First-principles data

When an O atom (bonded to 1 In, 2 Ga and 1 Zn; 3.93 Å from the defect) at interstitial H (charge +1; as a hydroxyl; nearest metals Ga at 2.3 Å, In at 2.5 Å, In at 2.8 Å, In at 3.1 Å and Zn at 3.2 Å) in amorphous InGaZnO4 generated with a cooling rate of 3 K/ps is calculated with HSE06 on r²SCAN geometries (remark: such values missed their lab check; a learned potential made the glass), the C_Q (e²qQ/h) of ¹⁷O is 5.01 MHz.